Simulation summary

crystal  symmetry  theory  result
NaAl5Ti2O12  Pbam  r²SCAN  electronic contribution to the dielectric constant 3.61; lowest optic-mode frequency ω_opt,min 83 cm^-1; highest zone-centre vibrational frequency including the LO shift 922 cm^-1; maximum principal refractive index n_max 2.02; largest principal value of Z*(Ti) 6.63 e
BiSBr (bismuth sulfide bromide)  No. 62  r²SCAN  electronic contribution to the dielectric constant 8.11
Zn2Si2O3(BO3)2  P21  r²SCAN  electronic contribution to the dielectric constant 2.50
Sm3CuGeS7  No. 173  r²SCAN  electronic contribution to the dielectric constant 7.09; lowest optical phonon frequency at Γ 50 cm^-1; highest zone-centre vibrational frequency including the LO shift 440 cm^-1; average frequency ω_avg of the polar lattice vibrations 118 cm^-1
KMgBO3  P213  r²SCAN  electronic contribution to the dielectric constant 2.37; lowest optical phonon frequency at Γ 102 cm^-1; highest zone-centre vibrational frequency including the LO shift 1393 cm^-1; average frequency ω_avg of the polar lattice vibrations 195 cm^-1
CsLuSn2O6  P63/mcm  r²SCAN  electronic contribution to the dielectric constant 2.93; lowest optical phonon frequency at Γ 7 cm^-1; highest zone-centre vibrational frequency including the LO shift 580 cm^-1
Ba4OBr3Cl3  No. 186  r²SCAN  electronic contribution to the dielectric constant 3.18
Na2LiAlF6  No. 14  r²SCAN  electronic contribution to the dielectric constant 1.91
Zn2Si2O3(PO4)2  No. 5  r²SCAN  electronic contribution to the dielectric constant 2.36; lowest optical phonon frequency at Γ 27 cm^-1; highest zone-centre vibrational frequency including the LO shift 1248 cm^-1
CrO3 (chromium(VI) oxide)  No. 63  r²SCAN  electronic contribution to the dielectric constant 4.13
Ta2O3F4  No. 83  HSE  electronic contribution to the dielectric constant 2.57; lowest optical phonon frequency at Γ 38 cm^-1; highest zone-centre vibrational frequency including the LO shift 1026 cm^-1
Cd2SbP2I  No. 15  r²SCAN  electronic contribution to the dielectric constant 9.45